Simulation summary

| formula | space group | case | method | remark | result |
|---|---|---|---|---|---|
| ordered Mg0.25Zn0.75 | #166 | (0001) surface plane, MgZn2 termination above 3 Zn | r2SCAN | - | work function 4.45 eV |
| C24H26Cd2N4O10 | #2 | (-111) surface plane, H termination above 2 H, from the bulk band edges | HSE06 | - | ionization potential 6.77 eV |
| Hf3NZn3 | #227 | Se in dilute solid solution | r2SCAN | it replaces Zn | heat of solution at saturation 1.94 eV; change of volume 6.1 Å³ per solute atom |
| Bi2O10Se3 | #15 | (310) surface plane, Bi termination above BiO3, from the bulk band edges | r2SCAN | - | ionization potential 6.76 eV |
| alpha-quartz silicon(IV) oxide | #154 | carbon–sodium complex (C(O)–Na(i)) | r2SCAN | - | binding energy (positive if they attract) (C_O(-1) + Na_i(+1) → C_O–Na_i(0)) 1.52 eV; binding energy (positive if they attract) (C_O(-2) + Na_i(+1) → C_O–Na_i(-1)) 2.89 eV |
| GaTeZr2 | #63 | - | r2SCAN+rVV10 | - | exfoliation energy 31.6 meV/Å²; exfoliation energy 58 meV/atom; layer states at Fermi level 0.31 per eV per atom; layer work function 3.94 eV; layer thickness between outermost nuclei 9.36 Å |
| CoO6Y3 | #36 | (010) surface plane, 2 O termination above O and 3 Y | r2SCAN+U | - | surface energy 1.79 J/m² |
| polydymite (trinickel tetrasulfide) | - | (100) surface plane, a half layer of Ni termination above Ni2S4 | r2SCAN | - | mean surface energy 0.64 J/m²; mean tensile surface stress averaged over directions 0.9 N/m |